InSnBr₃ in #12 by PBEsol -> conduction-band effective mass 0.39 mₑ
Sr4N2ClI in R-3m by PBEsol -> conduction-band effective mass 0.51 mₑ
ScIn₃Se₆ in #160 by LDA (remark: doubtful: the gap is so narrow that the bands may be inverted) -> conduction-band effective mass 0.27 mₑ
CdGa2S3Se in P1 by SOGGA -> conduction-band effective mass 0.19 mₑ
ordered CuSn₀.₅Si₀.₅S₂ in #121 by r2SCAN -> conduction-band effective mass 0.55 mₑ
NaCd₂InSe₄ in #121 by LDA -> conduction-band effective mass 0.11 mₑ
ordered AlAs₀.₂₅Sb₀.₇₅ in #160 by PBEsol -> conduction-band effective mass 0.10 mₑ
LaLuCu₂O₂Se₂ in #99 by r2SCAN -> conduction-band effective mass 0.26 mₑ
ordered Mg₀.₅Cd₀.₂₅Zn₀.₂₅Te in #25 by mTASK -> conduction-band effective mass 0.22 mₑ
KNa2BiBr6 in R3 by revTPSS -> conduction-band effective mass 1.46 mₑ
Mg₂ScAl₃O₈ in #8 by optPBE-vdW -> conduction-band effective mass 1.37 mₑ
KBrCl2 in R-3m by HISS -> conduction-band effective mass 0.96 mₑ
BeZnTe₂ in #31 by WC -> conduction-band effective mass 0.22 mₑ
YH2S2Cl in P21/m by r2SCAN -> conduction-band effective mass 0.82 mₑ
CdSbO₂F in #11 by HSE06+D3(BJ) -> conduction-band effective mass 1.36 mₑ
LiGaS2 in I-42d by PBEsol -> conduction-band effective mass 0.33 mₑ
MgSnPBi in I212121 by r2SCAN (remark: doubtful: the gap is so narrow that the bands may be inverted) -> conduction-band effective mass 0.05 mₑ
YAgTe₂ in #25 by MS0 -> conduction-band effective mass 0.76 mₑ
Sc4S7O in Cm by r2SCAN -> conduction-band effective mass 0.62 mₑ
BeCdGeSO₃ in #1 by r2SCAN -> conduction-band effective mass 0.30 mₑ
ordered Sc₀.₂₅In₀.₂₅Al₀.₅N in #115 by r2SCAN+rVV10 -> conduction-band effective mass 0.29 mₑ
Cs2MgPbTe4 in I-42m by HSE06 -> conduction-band effective mass 0.46 mₑ
Y₂H₂O₂SeS in #6 by r2SCAN+D3(BJ)-ATM -> conduction-band effective mass 2.19 mₑ
RbLi2InBr5Cl in P1 by PBEsol -> conduction-band effective mass 0.63 mₑ
Fr₂MnCdBrCl₅ in #8 by SCAN+rVV10 -> conduction-band effective mass 0.43 mₑ
B₇NSb₆ in #146 by r2SCAN -> conduction-band effective mass 0.34 mₑ
Mg2Nb2Se7 in C2/m by r2SCAN+rVV10 -> conduction-band effective mass 0.34 mₑ
NaAgPbSnCl6 in R3 by N12-SX -> conduction-band effective mass 1.00 mₑ
ordered AgPbBr₀.₅Cl₂.₅ in #8 by HSE06 -> conduction-band effective mass 0.70 mₑ
Al5P2As3 in I-4m2 by r2SCAN+D3(BJ) (remark: doubtful) -> conduction-band effective mass 0.33 mₑ
NaRuF₆ in #149 by PBEsol (remark: doubtful) -> conduction-band effective mass 7.90 mₑ
SrNiTeO₆ in #149 by r2SCAN+rVV10 -> conduction-band effective mass 2.25 mₑ